{"formula": "ZnSiO3(010) slab", "sg": "Pnc2", "case": "7.2 Å film", "xc": "optB88-vdW", "remark": "doubtful: it includes the strain energy of another functional's geometry", "γ_surf [J/m^2]": 1.21}